First-principles data

We ran LDA (VWN) on Rh3P3I4Cl2 in Cm (remark: doubtful: it includes the strain energy of another functional's geometry) and found that its mixing enthalpy with respect to P3m1 RhPCl2 and P3m1 RhPI2 is -2.573 meV per atom.